Computed values

Pt3Bi2Te2 in C2/m
functional: DFT-r2SCAN
maximum ρλ over the transport axes: 23.6 ×10⁻¹⁶ Ω m²

orthorhombic Zn3V12Ge in No. 47
functional: DFT-r2SCAN
maximum ρλ over the transport axes: 26.2 ×10⁻¹⁶ Ω m²

monoclinic SnY4PSe2 in No. 10
functional: r2SCAN+rVV10
maximum ρλ over the transport axes: 27.3 ×10⁻¹⁶ Ω m²

PdPt2Ag in P4/mmm
functional: DFT-r2SCAN
maximum ρλ over the transport axes: 7.42 ×10⁻¹⁶ Ω m²

Ru2MnAl in P4/mmm
functional: DFT-r2SCAN
maximum ρλ over the transport axes: 10.5 ×10⁻¹⁶ Ω m²

tetragonal Pd5NbMg4 in No. 123
functional: DFT-r2SCAN
maximum ρλ over the transport axes: 13.4 ×10⁻¹⁶ Ω m²

monoclinic GaPdMg3 in No. 6
functional: DFT-r2SCAN
maximum ρλ over the transport axes: 21.1 ×10⁻¹⁶ Ω m²

tetragonal SnPtSrSi2 in No. 107
functional: DFT-r2SCAN
maximum ρλ over the transport axes: 23.3 ×10⁻¹⁶ Ω m²

orthorhombic Al3Pd5 in No. 55
functional: DFT-r2SCAN
maximum ρλ over the transport axes: 20.7 ×10⁻¹⁶ Ω m²

monoclinic Pt2RhSc8 in No. 12
functional: DFT-r2SCAN
maximum ρλ over the transport axes: 36.4 ×10⁻¹⁶ Ω m²

orthorhombic Al2Cu3Th in No. 65
functional: DFT-r2SCAN
maximum ρλ over the transport axes: 18.5 ×10⁻¹⁶ Ω m²

tetragonal Sn3FeBa in No. 107
functional: DFT-r2SCAN
maximum ρλ over the transport axes: 96.7 ×10⁻¹⁶ Ω m²

Sc3Rh7As4 in C2/m
functional: DFT-r2SCAN
maximum ρλ over the transport axes: 38.8 ×10⁻¹⁶ Ω m²

hexagonal RhMnGe in No. 194
functional: DFT-r2SCAN
maximum ρλ over the transport axes: 10.9 ×10⁻¹⁶ Ω m²
transport spin polarisation: 16 %

TaP2Se6 in R3
functional: r2SCAN+rVV10
maximum ρλ over the transport axes: 729 ×10⁻¹⁶ Ω m²

Mg4Ag in I4/m
functional: DFT-r2SCAN
maximum ρλ over the transport axes: 15.2 ×10⁻¹⁶ Ω m²

orthorhombic Zn5CuHf6 in No. 71
functional: DFT-r2SCAN
maximum ρλ over the transport axes: 21.9 ×10⁻¹⁶ Ω m²

tetragonal RhCoW2 in No. 123
functional: DFT-r2SCAN
maximum ρλ over the transport axes: 15.0 ×10⁻¹⁶ Ω m²

triclinic Cu7O20Te2S2 in No. 2
functional: DFT-r2SCAN
maximum ρλ over the transport axes: 309 ×10⁻¹⁶ Ω m²
transport spin polarisation: 100 %

orthorhombic Pd2CoS2 in No. 72
functional: DFT-r2SCAN
maximum ρλ over the transport axes: 23.8 ×10⁻¹⁶ Ω m²

rhombohedral AlGaPdBa in No. 160
functional: DFT-r2SCAN
maximum ρλ over the transport axes: 31.2 ×10⁻¹⁶ Ω m²
transport spin polarisation: 5 %

hexagonal InZr4C2S in No. 187
functional: DFT-r2SCAN
maximum ρλ over the transport axes: 72.0 ×10⁻¹⁶ Ω m²

orthorhombic Co4Mn3Ge6 in No. 35
functional: DFT-r2SCAN
maximum ρλ over the transport axes: 55.1 ×10⁻¹⁶ Ω m²
transport spin polarisation: 38 %

Ti4CuGa5 in P4/m
functional: DFT-r2SCAN
maximum ρλ over the transport axes: 17.6 ×10⁻¹⁶ Ω m²

orthorhombic AgPd5Y2 in No. 55
functional: DFT-r2SCAN
maximum ρλ over the transport axes: 25.2 ×10⁻¹⁶ Ω m²

tetragonal CuMgSi in No. 129
functional: DFT-r2SCAN
maximum ρλ over the transport axes: 18.2 ×10⁻¹⁶ Ω m²

hexagonal Rh12Mg2B7 in No. 174
functional: DFT-r2SCAN
maximum ρλ over the transport axes: 28.5 ×10⁻¹⁶ Ω m²

tetragonal RuMn3Y2Ge4 in No. 115
functional: DFT-r2SCAN
maximum ρλ over the transport axes: 117 ×10⁻¹⁶ Ω m²
transport spin polarisation: -33 %

Ba2InGeTe5 in Cmc21
functional: r2SCAN+rVV10
maximum ρλ over the transport axes: 301 ×10⁻¹⁶ Ω m²

orthorhombic Cr2YC2 in No. 70
functional: DFT-r2SCAN
maximum ρλ over the transport axes: 45.2 ×10⁻¹⁶ Ω m²

Zr3Cu in Cmcm
functional: DFT-r2SCAN
maximum ρλ over the transport axes: 21.9 ×10⁻¹⁶ Ω m²

orthorhombic GaPt2La2 in No. 65
functional: DFT-r2SCAN
maximum ρλ over the transport axes: 18.7 ×10⁻¹⁶ Ω m²